Computed values

La2Mg15In2 in R-3m
functional: r2SCAN meta-GGA
reflectance at a wavelength of 450 nm: 71 %
reflectance at a wavelength of 550 nm: 72 %
reflectance at a wavelength of 633 nm: 75 %
reflectance at a wavelength of 650 nm: 75 %

FrClO$_4$ in P4$_2$/nmc
functional: r2SCAN shifted to the HSE06 gap
E$_{onset}$ (direct absorption, α = 1/μm): 8.74 eV
theoretical optical absorption onset relative to E$_g$: 1.45 eV
E$_{onset}$ (direct absorption, α = 10/μm): 8.90 eV
linear absorption coefficient (direct transitions, 589 nm): 0.00 per μm
theoretical maximum power conversion efficiency of a 0.5 μm thick solar cell from direct absorption: 0.0 %

IOCl in P2$_1$/c
functional: r2SCAN+rVV10
theoretical minimum direct band gap with spin-orbit coupling: 1.77 eV

Rb$_8$Au$_3$O$_2$ in P$\bar{1}$
functional: r2SCAN meta-GGA
shortest Rb–O distance: 2.81 Å
shortest Au–Au distance: 2.84 Å

Ta$_5$Cr in C2/m
functional: r2SCAN meta-GGA
mean Bader basin volume V$_{Bader}$ of Ta: 17.6 Å³
mean Bader basin volume V$_{Bader}$ of Cr: 13.9 Å³

Pd$_5$AlSb in P4/mmm
functional: r2SCAN meta-GGA
modulus of the antimony nuclear quadrupole coupling e²Qq/h: 94.3 MHz
maximum antimony nuclear quadrupole resonance (NQR) frequency: 28.3 MHz

C$_{11}$H$_{11}$FN$_2$O in P2$_1$
functional: r2SCAN + SOC
hole-band spin splitting: 0.00 meV
conduction-band spin splitting: 0.00 meV

α-hafnium nitride iodide
functional: r2SCAN+rVV10
electron m* (∥ b): 0.29 m_e
a-axis electron effective mass: 0.31 m_e

Mg$_5$InGa$_4$ in P4/mmm
functional: r2SCAN meta-GGA
shortest Mg–Ga distance: 2.88 Å
shortest Mg–In distance: 3.15 Å

LaRh$_2$Bi in R$\bar{3}$m
functional: r2SCAN meta-GGA
volume-normalised absorption cross-section of a small spherical particle in water over 400–700 nm: 16 μm²/μm³
volume-normalised absorption cross-section of a small spherical particle in water over 700–1350 nm: 7.2 μm²/μm³

CaWF$_5$ in C2/c
functional: r2SCAN+U
ΔE$_f$: -3.22 eV atom⁻¹

SrSn$_2$ in Fd$\bar{3}$m
functional: r2SCAN meta-GGA
mean Bader basin volume V$_{Bader}$ of Sr: 22.3 Å³
mean Bader basin volume V$_{Bader}$ of Sn: 34.3 Å³

HoPS in Pnma
functional: r2SCAN meta-GGA
modulus of rigidity: 59.1 GPa
Young modulus: 145 GPa
transverse contraction ratio: 0.23
mass per unit volume: 6.45 g/cm³
modulus of hydrostatic compression: 89.7 GPa
universal elastic anisotropy (A$_U$): 0.38

TaW$_3$Mo$_4$ in Immm
functional: r2SCAN meta-GGA
lightness in the CIE L*a*b* color space: 80
CIE a*: 1
colour coordinate b*: 0.00
CIELAB chroma: 1

IrCuSn$_4$ in I4$_1$/amd
functional: r2SCAN meta-GGA
interband part of Im ε(ω) at a photon energy of 0.5 eV: 52
interband part of Im ε(ω) at a photon energy of 0.75 eV: 47
interband part of Im ε(ω) at a photon energy of 1 eV: 44
interband part of Im ε(ω) at a photon energy of 1.25 eV: 39
interband part of Im ε(ω) at a photon energy of 1.5 eV: 31
interband part of Im ε(ω) at a photon energy of 2 eV: 31

Nb$_2$V$_2$W$_3$ in C2/m
functional: r2SCAN meta-GGA
elastic stiffness constant C$_{44}$: 43.7 GPa
elastic stiffness constant C$_{55}$: 65.8 GPa
elastic stiffness constant C$_{66}$: 55.6 GPa
elastic stiffness constant C$_{15}$: -19.9 GPa
elastic stiffness constant C$_{25}$: -1.3 GPa
elastic stiffness constant C$_{35}$: 28.4 GPa

Fe$_3$Ta$_2$Se$_8$ in Pbam
functional: r2SCAN meta-GGA
theoretical band-gap energy: 0.00 eV

Y$_3$BiS$_6$ in P2$_1$/m
functional: r2SCAN meta-GGA
mass per unit volume: 4.62 g/cm³

Ba$_3$Pt$_2$Ag$_3$ in Cmcm
functional: r2SCAN meta-GGA
reflectance at a wavelength of 450 nm: 39 %
reflectance at a wavelength of 550 nm: 38 %
reflectance at a wavelength of 633 nm: 40 %
reflectance at a wavelength of 650 nm: 40 %

Na$_2$Sc$_2$ZrS$_6$ in C2/m
functional: r2SCAN meta-GGA
electron band mass: 0.76 m_e

Rb3SmSc2Te6 (rubidium samarium scandium telluride) in #12
functional: r2SCAN+rVV10
remark: 4f levels left out
E$_{hull}$: 9 meV per atom
mass per unit volume: 4.98 g/cm³

HoCuS2 in Pnma
functional: r2SCAN meta-GGA
elastic stiffness constant C$_{11}$: 116 GPa
elastic stiffness constant C$_{12}$: 48.3 GPa
elastic stiffness constant C$_{13}$: 63.8 GPa
elastic stiffness constant C$_{22}$: 140 GPa
elastic stiffness constant C$_{23}$: 50.6 GPa
elastic stiffness constant C$_{33}$: 140 GPa

Hf$_3$AsP$_2$ in P6$_3$/mmc
functional: r2SCAN meta-GGA
theoretical SOC-corrected band gap: 0.00 eV

Sr2BiCuO6 in C2/m
functional: r2SCAN meta-GGA
principal component of the electric field gradient at the strontium site: -7.81 ×10²¹ V/m²
strontium electric field gradient (EFG) asymmetry parameter: 0.58
modulus of the strontium nuclear quadrupole coupling e²Qq/h: 57.6 MHz
maximum strontium nuclear quadrupole resonance (NQR) frequency: 9.33 MHz
principal component of the electric field gradient at the bismuth site: -36.6 ×10²¹ V/m²
bismuth electric field gradient (EFG) asymmetry parameter: 0.13

LiEu$_4$(CN$_2$)$_3$I$_3$ in P6$_3$/mmc
functional: r2SCAN meta-GGA
E$_{hull}$: 0.0 meV per atom
E$_{coh}$: 5.04 eV atom⁻¹
mass per unit volume: 5.52 g/cm³
SOC-corrected formation energy: -1.171 eV atom⁻¹

LaPtZnGe$_2$ in P4/nmm
functional: r2SCAN meta-GGA
theoretical band-gap energy: 0.00 eV

SrMoON$_2$ in Pmc2$_1$
functional: r2SCAN meta-GGA
a-axis electron effective mass: 0.40 m_e
electron mass parallel to the c-axis: 0.94 m_e
electron m* (∥ b): 5.2 m_e

C2H5N4Cl in P21
functional: r2SCAN+rVV10 shifted to the HSE06 gap
index of refraction at 589 nm for light polarized 38° from the c-axis: 1.57
refractive index n$_b$ at 589 nm: 1.75
refractive index at 589 nm in a direction 39° from the a axis: 1.78

C$_{11}$H$_8$Cl$_2$CuN$_2$O in P$\bar{1}$
functional: r2SCAN+rVV10
electron effective mass at 15° from [1$\bar{1}$1]: 6.6 m_e
electron effective mass at 10° from [1$\bar{1}$$\bar{1}$]: 8.4 m_e
electron effective mass at 22° from [11$\bar{1}$]: 39 m_e

Co2Ti3Nb(PO4)6 in R3
functional: r2SCAN+U
m$_h$* along c: 13 m_e

SrBiNpO6 in P-31c
functional: HSE06 hybrid DFT
theoretical minimum direct band gap: 2.90 eV
theoretical SOC-corrected band gap: 2.57 eV
theoretical minimum direct band gap with spin-orbit coupling: 2.57 eV

Hf$_4$CoNiAs$_2$ in Pm
functional: r2SCAN meta-GGA
magnetic moment per atom: 0.00 μ_B/atom